{"formula": "MgMnTi4O8", "sg": "F-43m", "xc": "MACE-MPA-0 (machine-learned potential)", "aggregate compressional wave velocity V_P [km/s]": 6.960, "transverse elastic wave velocity in the polycrystal [km/s]": 2.817, "Θ_D (elastic) [K]": 422.1}
{"formula": "CsCl-type AlRh", "xc": "MACE-MPA-0 (machine-learned potential)", "aggregate compressional wave velocity V_P [km/s]": 6.548, "transverse elastic wave velocity in the polycrystal [km/s]": 3.606, "Θ_D (elastic) [K]": 502.4}
{"formula": "ZrNF", "sg": "F-43m", "xc": "PET-MAD-S 1.6 (machine-learned potential)", "aggregate compressional wave velocity V_P [km/s]": 7.039, "transverse elastic wave velocity in the polycrystal [km/s]": 3.169, "Θ_D (elastic) [K]": 470.9}
{"formula": "CdCuAl4O8", "sg": "F-43m", "xc": "MACE-MPA-0 (machine-learned potential)", "aggregate compressional wave velocity V_P [km/s]": 7.387, "transverse elastic wave velocity in the polycrystal [km/s]": 3.781, "Θ_D (elastic) [K]": 579.0}
{"formula": "ScInO3", "sg": "Pm-3m", "xc": "MACE-MPA-0 (machine-learned potential)", "aggregate compressional wave velocity V_P [km/s]": 6.072, "transverse elastic wave velocity in the polycrystal [km/s]": 3.103, "Θ_D (elastic) [K]": 432.4}
{"formula": "vacancy-ordered double perovskite Cs2SnBr6", "sg": "Fm-3m", "xc": "PET-OMat-S+D3(BJ) (machine-learned potential)", "aggregate compressional wave velocity V_P [km/s]": 2.069, "transverse elastic wave velocity in the polycrystal [km/s]": 1.124, "Θ_D (elastic) [K]": 112.8}
{"formula": "PbCNi3", "sg": "Pm-3m", "case": "cell parameters taken from MgCNi3", "xc": "MACE-MPA-0 (machine-learned potential)", "aggregate compressional wave velocity V_P [km/s]": 5.721, "transverse elastic wave velocity in the polycrystal [km/s]": 2.713, "Θ_D (elastic) [K]": 407.7}
{"formula": "RbKPtI6", "sg": "F-43m", "xc": "MACE-MPA-0 (machine-learned potential)", "aggregate compressional wave velocity V_P [km/s]": 1.792, "transverse elastic wave velocity in the polycrystal [km/s]": 0.961, "Θ_D (elastic) [K]": 91.80}
{"formula": "WN", "sg": "P63/mmc", "xc": "GGA-PBEsol", "aggregate compressional wave velocity V_P [km/s]": 6.744, "transverse elastic wave velocity in the polycrystal [km/s]": 3.910, "Θ_D (elastic) [K]": 600.3}
{"formula": "HfCoSi", "sg": "F-43m", "case": "on the lattice of VCoSi", "xc": "PET-OMat-S (machine-learned potential)", "aggregate compressional wave velocity V_P [km/s]": 5.855, "transverse elastic wave velocity in the polycrystal [km/s]": 2.622, "Θ_D (elastic) [K]": 371.9}
{"formula": "L12 NiPd3", "xc": "EAM (force field)", "aggregate compressional wave velocity V_P [km/s]": 4.760, "transverse elastic wave velocity in the polycrystal [km/s]": 2.179, "Θ_D (elastic) [K]": 303.2}
{"formula": "rock-salt YBi", "sg": "Fm-3m", "xc": "PET-OMat-S (machine-learned potential)", "aggregate compressional wave velocity V_P [km/s]": 3.330, "transverse elastic wave velocity in the polycrystal [km/s]": 1.838, "Θ_D (elastic) [K]": 192.4}
{"formula": "Au", "xc": "MACE-MPA-0 (machine-learned potential)", "aggregate compressional wave velocity V_P [km/s]": 2.985, "transverse elastic wave velocity in the polycrystal [km/s]": 1.038, "Θ_D (elastic) [K]": 133.8, "observed": "longitudinal speed of sound 3100 m/s, transverse speed of sound 1200 m/s (293 K, hard drawn), Debye temperature 175 K (resistivity, electrical conductivity)"}
{"formula": "rock-salt AlP", "xc": "r2SCAN meta-GGA", "aggregate compressional wave velocity V_P [km/s]": 7.825, "transverse elastic wave velocity in the polycrystal [km/s]": 4.276, "Θ_D (elastic) [K]": 562.6, "observed": "AlP (F-43m): Debye temperature 687 K (300 K)"}
{"formula": "InGaAlSb3", "sg": "Cm", "case": "ordered, space group Cm, 57% unlike pairs", "xc": "PET-OMat-S (machine-learned potential)", "aggregate compressional wave velocity V_P [km/s]": 3.840, "transverse elastic wave velocity in the polycrystal [km/s]": 2.160, "Θ_D (elastic) [K]": 224.9}
{"formula": "NaCl-type LaP", "xc": "GGA-PBEsol", "aggregate compressional wave velocity V_P [km/s]": 5.150, "transverse elastic wave velocity in the polycrystal [km/s]": 2.968, "Θ_D (elastic) [K]": 328.0}
{"formula": "half-Heusler ThPtSn", "xc": "SevenNet-l3i5 (machine-learned potential)", "aggregate compressional wave velocity V_P [km/s]": 3.400, "transverse elastic wave velocity in the polycrystal [km/s]": 1.471, "Θ_D (elastic) [K]": 166.1}
{"formula": "CrMn2Sn", "sg": "Fm-3m", "xc": "PET-OMat-S (machine-learned potential)", "aggregate compressional wave velocity V_P [km/s]": 3.471, "transverse elastic wave velocity in the polycrystal [km/s]": 2.332, "Θ_D (elastic) [K]": 314.9}
{"formula": "TiNbFe4", "sg": "F-43m", "xc": "SevenNet-0 (machine-learned potential)", "aggregate compressional wave velocity V_P [km/s]": 5.174, "transverse elastic wave velocity in the polycrystal [km/s]": 2.612, "Θ_D (elastic) [K]": 371.0}
{"formula": "V4CN3", "sg": "Pm-3m", "xc": "PET-OMat-S (machine-learned potential)", "aggregate compressional wave velocity V_P [km/s]": 9.188, "transverse elastic wave velocity in the polycrystal [km/s]": 5.082, "Θ_D (elastic) [K]": 815.4}
{"formula": "Ba2AsTaO6", "sg": "Fm-3m", "xc": "MACE-MPA-0 (machine-learned potential)", "aggregate compressional wave velocity V_P [km/s]": 5.593, "transverse elastic wave velocity in the polycrystal [km/s]": 2.929, "Θ_D (elastic) [K]": 398.1}
{"formula": "BaTiO3", "sg": "Pm-3m", "case": "on the lattice of BaSnO3", "xc": "PET-OMat-S (machine-learned potential)", "aggregate compressional wave velocity V_P [km/s]": 6.000, "transverse elastic wave velocity in the polycrystal [km/s]": 3.709, "Θ_D (elastic) [K]": 497.1, "observed": "unstrained BaTiO3 (P4mm): longitudinal speed of sound 5.65 km/s (293 K, sample density 5.5 g/cm3), transverse speed of sound 3160 m/s (298 K, poled ceramic, constant D (piezoelectrically stiffened))"}
{"formula": "rock-salt InN", "sg": "Fm-3m", "xc": "PET-MAD-S 1.6 (machine-learned potential)", "aggregate compressional wave velocity V_P [km/s]": 6.220, "transverse elastic wave velocity in the polycrystal [km/s]": 3.531, "Θ_D (elastic) [K]": 502.4, "observed": "InN (P63mc): Debye temperature 660 K (298 K)"}
{"formula": "Nb3InN4", "sg": "Pm-3m", "xc": "MACE-MPA-0 (machine-learned potential)", "aggregate compressional wave velocity V_P [km/s]": 6.753, "transverse elastic wave velocity in the polycrystal [km/s]": 2.675, "Θ_D (elastic) [K]": 399.3}